Calculated properties

In₂AlSc₃N₆ (P31m), neutral Sc vacancy, 36-atom cell / HSE06 (remark: doubtful) / calculated largest gap near EF: 0.659 eV
Sb4SeTe5 (P2/m) / r²SCAN+D3(BJ) / unit cell dimension a: 7.328 Å / unit-cell edge length b: 4.233 Å / unit-cell edge length c: 10.54 Å / density: 6.278 g cm⁻³ / average distance from each atom to its closest neighbor: 2.997 Å / lattice angle β of the conventional cell: 103.2 °
ordered SnS₁.₅Se₀.₅, two-dimensional structure / GGA-PBEsol / CBM depth below vacuum: 5.22 eV
Zn₂Ni₇CoLa₂ (P-6m2) / GGA-PBE / DOS near EF (about ±0.4 eV): 0.896 states/eV per atom / near-EF spin polarization: -30.15 % / maximum local spin moment: 1.099 μB
InB₂P₂As (I-4m2), substitutional Te impurity at the P site, 1 in 10 / GGA-PBEsol / substitution energy: 1.83 eV
NbTaPdSe₆ (Cm), two-dimensional structure, 2 layers / GGA-PBE / calculated band gap: 0.00 eV
ordered In₀.₇₅Ga₀.₂₅Te₀.₅Se₀.₅ (P3m1), substitutional Pb impurity at the In site (next to 1 In and 3 Te), 1 in 12 / LDA (remark: doubtful: it includes the strain energy of another functional's geometry) / substitution energy: 1.12 eV
PtNiAs₄ (P2₁/c) / r²SCAN / cell volume per atom: 17.0 Å³/atom